Simulation summary

According to r²SCAN-D4//PBE0-D3(BJ), the gas-phase reaction CH3CH(CH3)NCHCHNH → CH3CHCH2 + NHCHCHNH (remark: not checked against measurements) has a reaction enthalpy at 298 K of 99.3 kJ/mol.
According to PBE0-D3(BJ)/SMD//B3LYP-D4, aqueous-phase oxidative attack of H2O2 on the Ge–Ge bond of a GeH(GeH3)(OH)-GeH3 cluster representing germanium (stepwise oxidation mechanism, 3 additional explicit waters, etchant concentration 1 mol/L) (remark: this method missed its lab check; the change with temperature is unreliable; ωB97M-V's barriers for Ge and SiGe are far above those from measured etch rates) has a log10 of the pseudo-first-order Eyring rate constant per bond in s⁻¹ at 80 °C and 1 mol/L etchant of -9.4.
At the DFT (PBEsol) level, Cr on Ir's site at the 1/2⟨110⟩ edge dislocation in cubic iridium in Fm-3m (1/2⟨110⟩(111) slip system, dislocation line along ⟨112⟩, one defect every 9.4 Å along the dislocation) shows a Cr nearest-neighbour distance at the dislocation core of 2.55 Å, a Löwdin Q(Cr), core site of 0.29 e, a distance r from the core center, most stable site of 3.2 Å and an excess Voronoi volume of its most stable site in the clean dislocation core of -2.9 %.
At the r²SCAN+rVV10 level, wurtzite Al0.75Sc0.25N with B on 8.33% of the cation sites ((0001) film at +2% biaxial strain, one quasi-random Al32Sc12B4N48 cell) (remark: not checked against measurements) shows a cell parameter a of 3.270 Å and a lattice parameter c of 4.850 Å.
According to hybrid DFT (HSE06), a carbon atom occupying an aluminum lattice site in corundum (alumina) (charge 0, spin 1/2, about C3 symmetry, nucleus: Al with 6 O at 1.83 to 2.12 Å, 3.17 Å from the atom with the most spin, mean of 3 alike) (remark: the isotropic part lacks core polarization) has a ²⁷Al isotropic hyperfine coupling constant of 13.7 MHz and a ²⁷Al anisotropic hyperfine constant b (A∥ = a + 2b) of 1.45 MHz.
According to PBE0-D4//rev-vdW-DF2, solid Ga(MeCN)Cl3 (molecular crystal, space group P21/c) (remark: the same calculation in rev-vdW-DF2 missed its lab check on differences between like compounds; melting and decomposition are ignored; this method overstates metal-organics' vapor pressures, on average over tenfold) has a log10 of the vapor pressure in Pa at 25 °C of -5.1, a log10 of the vapor pressure in Pa at 125 °C of -0.1, a log10 of the vapor pressure in Pa at 175 °C of 1.6, a log10 of the vapor pressure in Pa at 225 °C of 2.9 and a sublimation point at 1 Torr of 468 K.
According to r²SCAN+rVV10//rev-vdW-DF2, C2H4(ads) → 2 CH2(ads) on Ti5Si3(0001) with Si/Ti termination (remark: the same calculation in rev-vdW-DF2 missed its lab check; run without spin, with rev-vdW-DF2's change with spin added; the program warned about an electronic state) has a forward activation barrier from the adsorbed reactant of 1.32 eV and an E_TS − E(gas-phase reactant) of -0.79 eV.
According to HSE06 ΔSCF on r²SCAN geometries, an O atom (of a hydroxyl; neighbours Ga at 1.90 Å (which has 4 O), Zn at 1.99 Å (4 O); H at 0.966 Å; 0.97 Å from the defect) at interstitial H (charge +1; as a hydroxyl; nearest metals Ga at 2.4 Å, Zn at 2.5 Å, Zn at 2.6 Å, Zn at 3.1 Å and Ga at 3.2 Å) in amorphous 5:1:3 indium-gallium-zinc oxide (remark: a learned potential made the glass; includes a lasting rearrangement of the glass; without the cell's charged background, about 0.2 eV higher per unit of positive charge) has an O 1s core-level binding energy shift relative to the O average in the defect-free film of 1.98 eV.
At the DD-PBE0 on r²SCAN geometries level, one excess Ga atom in hydrogenated a-SiCN at 21 at.% H (total charge 0, sample mean over the set of cells) (remark: not checked against measurements; the glass is a bond-switching model; charge or spin leaves the guest in some cells; the guest binds to a flaw of the glass in some cells) shows a barrier to diffuse 10 Å from its lowest-energy site of 3.55 eV.
At the r²SCAN+rVV10 level, PH2(tBu) adsorbed on α-cristobalite SiO2(101) with 4.9 single silanols per nm² (undissociated, 0.61 molecules/nm²) shows a Bader charge on the adsorbate (net, positive for electron loss) of 0.08 e and a VL shift upon adsorption of -0.38 eV.
According to ωB97M(2) with measured sublimation enthalpies, the reaction RhCp(CO)2(g) + 5/2 O3(g) → Rh(s) + 3/4 CpH(g) + CO2(g) + 9/4 CO(g) + 5/2 O2(g) + 1/4 H2O(g) (remark: the same calculation in ωB97M-V missed its lab check) has a ΔH_rxn(298 K) of -8.86 eV.
According to r²SCAN+rVV10, β-phase Si3N4(0001) with 6.0 NH2 and 6.0 NH per square nanometre and H2O adsorbed on it (undissociated, 0.67 molecules/nm²) has a substrate deformation energy E_def,sub of 0.23 eV, a ΔE_def of the adsorbate of 0.02 eV, an interaction energy of the strained adsorbate and surface in the distortion/interaction analysis of -0.82 eV, a dispersion component of the adsorption energy from the nonlocal correlation functional of -0.12 eV, a ΔE_ZPE on adsorption of 0.11 eV and a highest harmonic wavenumber of the adsorbate of 3458 cm⁻¹.